Ba2TiSnO6 (P4/mmm), -0.75% biaxial strain in the (110) plane | PET-MAD-S 1.6+D3(BJ) (machine-learned potential) | strain energy per atom 1.712 meV atom⁻¹ | average in-plane stress (tensile positive) -2.772 GPa
MoCrBi4 (C2), +1% uniaxial strain along [001] | PET-OMat-S (machine-learned potential) | strain energy per atom 0.552 meV atom⁻¹ | uniaxial normal stress (compression negative) 0.703 GPa
TiTa6 (R-3), +0.75% (0001) biaxial strain | EAM (force field) | strain energy per atom 1.878 meV atom⁻¹ | average in-plane stress (tensile positive) 2.211 GPa
Sn2GeSiO8 (Cmm2), +3% (010) biaxial strain | GGA-PBE | strain energy per atom 29.42 meV atom⁻¹ | average in-plane stress (tensile positive) 13.80 GPa
NaPb3 (P4/mmm), -2.25% biaxial strain in the (110) plane, other dimensions held | SevenNet-0 (machine-learned potential) (remark: doubtful) | strain energy per atom 6.976 meV atom⁻¹ | average in-plane stress (tensile positive) -1.744 GPa
SnGeO2 (P4/nmm), +4.5% biaxial strain in the (001) plane, other dimensions held | r²SCAN+rVV10 | strain energy per atom 39.29 meV atom⁻¹ | average in-plane stress (tensile positive) 8.489 GPa
W4Se7Te (Pm), -1.6% biaxial strain in the (001) plane | PET-OMat-S+D3(BJ) (machine-learned potential) | strain energy per atom 7.092 meV atom⁻¹ | average in-plane stress (tensile positive) -3.529 GPa
orthorhombic lanthanum scandium oxide (Pnma), ε_[001] = -1.5%, uniaxial | PET-OMat-S (machine-learned potential) | strain energy per atom 1.987 meV atom⁻¹ | uniaxial normal stress (compression negative) -3.065 GPa
BaAgAs (P63/mmc), -3% (10-10) biaxial strain | r²SCAN | strain energy per atom 17.57 meV atom⁻¹ | average in-plane stress (tensile positive) -3.440 GPa
BaSr2Ti3O9 (Cmmm), -1% (001) biaxial strain | GGA-PBEsol | strain energy per atom 3.205 meV atom⁻¹ | average in-plane stress (tensile positive) -3.993 GPa
ScCu3In2O6 (C2/m), +2.4% biaxial strain in (001), no Poisson relaxation | GGA-PBEsol | strain energy per atom 11.20 meV atom⁻¹ | average in-plane stress (tensile positive) 5.636 GPa
K2TaNbO6 (R3m), -4.5% biaxial strain in (11-20), no Poisson relaxation | SevenNet-l3i5 (machine-learned potential) | strain energy per atom 64.70 meV atom⁻¹ | average in-plane stress (tensile positive) -20.31 GPa
Cs3BrI2 (C2/m), +2% (010) biaxial strain | SevenNet-l3i5+D3(BJ) (machine-learned potential) | strain energy per atom 2.267 meV atom⁻¹ | average in-plane stress (tensile positive) 0.376 GPa
InGaAs2 (P3m1), -1% biaxial strain in the (0001) plane | GGA-PBEsol | strain energy per atom 2.124 meV atom⁻¹ | average in-plane stress (tensile positive) -1.336 GPa
copper zinc tin sulfide (Cu2ZnSnS4) (I-42m), +1.5% (110) biaxial strain | GGA-PBEsol | strain energy per atom 3.553 meV atom⁻¹ | average in-plane stress (tensile positive) 2.036 GPa
Mo4Ag (Fmmm), ε_[010] = -1.5%, uniaxial | EAM (force field) | strain energy per atom 2.928 meV atom⁻¹ | uniaxial normal stress (compression negative) -3.873 GPa